Calculated properties

| Formula | Symmetry | Case | Functional | Remark | Work function [eV] |
|---|---|---|---|---|---|
| Ti2PS2 | R-3m | sheet, 3 layers | optB88-vdW | - | 5.85 |
| full-Heusler AlCo₂Mn | - | (110) face, 4.0 Å film | r2SCAN meta-GGA | doubtful | 4.70 |
| Hf₂Ta₃ | - | (001)-oriented film, about 9 Å thick ({433} on the underlying cubic axes), with Zr for the outermost Hf | WC | - | 3.33 |
| MgO₄Ru | P2/c | (001) face, 5.0 Å film | BEEF-vdW | - | 5.95 |